First-principles data

crystal, case, method, remark, A_iso(¹⁷⁷Hf) [MHz], ¹⁷⁷Hf anisotropic hyperfine parameter b (A∥ = a + 2b) [MHz]
baddeleyite-type hafnium oxide, "In–N defect pair (InHf–NO), charge +1, spin 1/2, on the O site with 3 Hf at a mean 2.08 Å, about C1 symmetry, nucleus: Hf with 6 O at 2.05 to 2.24 Å and 1 N at 2.25 Å, 2.25 Å from the atom with the most spin", HSE06 hybrid DFT, the isotropic part lacks core polarization, -16.5, -0.84